Simulation summary

- orthorhombic PrNiC2 (Amm2, #38): r²SCAN absorption cross section per unit volume of a small sphere in water from 400 to 700 nm 15 μm²/μm³, absorption cross section per unit volume of a small sphere in water from 700 to 1350 nm 6.5 μm²/μm³
- cubic CaRh2O4 (Fd-3m, #227): HSE computed smallest direct band-gap energy Eg,dir 3.31 eV, bandgap calculated with spin–orbit coupling (SOC) 3.11 eV
- hexagonal Ca2IrIn3 (P63/mmc, #194): r²SCAN shortest Ir–In distance 2.84 Å, shortest Ca–In distance 3.27 Å
- hexagonal GdYH2Br4 (P-6m2, #187): r²SCAN+rVV10 electron DOS effective mass 26 m0, effective conduction band density of states (300 K) 3.4e+21 per cm³, separation between the lowest conduction band and the next one of the same spin 0.00 eV, hole mass 1.4 m0, density-of-states mass md* for holes 1.7 m0, effective density of states for holes at T = 300 K 5.7e+19 per cm³
- Sr2Pt6BAs (I4mm): r²SCAN mean Bader effective charge QB of Sr 1.43 e, mean Bader effective charge QB of Pt -0.57 e, mean Bader effective charge QB of B 0.39 e, mean Bader effective charge QB of As 0.19 e
- Ca3Ag9Al2 (Immm): r²SCAN ε2^inter(0.5 eV) 118, ε2^inter(0.75 eV) 81, ε2^inter(1 eV) 45, ε2^inter(1.25 eV) 25, ε2^inter(1.5 eV) 16, ε2^inter(2 eV) 10
- triclinic C18H8B2N4O4 (P-1, #2): r²SCAN+rVV10 carbon 2p occupation number per atom 2.6, mean energy of the filled carbon 2p states measured from the valence band edge -5.26 eV, hydrogen 1s occupation number per atom 0.7, mean energy of the filled hydrogen 1s states measured from the valence band edge -5.71 eV, boron 2p occupation number per atom 1.5, mean energy of the filled boron 2p states measured from the valence band edge -4.82 eV
- K3EuF7 (Cm): r²SCAN potassium 3p occupation number per atom 6.0, mean energy of the filled potassium 3p states measured from the valence band edge -9.39 eV, europium 5d occupation number per atom 1.1, mean energy of the filled europium 5d states measured from the valence band edge -1.98 eV, europium 4f occupation number per atom 5.9, mean energy of the filled europium 4f states measured from the valence band edge -1.55 eV
- orthorhombic Pr3Co3Ga (Cmcm, #63): r²SCAN total moment (4f moments not included) 0.00 μB per formula unit
- hexagonal MgGa2 (P6/mmm, #191): r²SCAN ε2^inter(3 eV) 7.8, ε2^inter(5 eV) 2.4
- HfZr2O (Pnna): r²SCAN bulk modulus B 146 GPa
- tetragonal Mg2SnSiP4 (I-4, #82): r²SCAN Vzz(Sn) -0.52 ×10²¹ V/m², ηQ(Sn) 0.00, Vzz(Si) 0.31 ×10²¹ V/m², ηQ(Si) 0.00, Vzz(P) -7.64 ×10²¹ V/m², ηQ(P) 0.92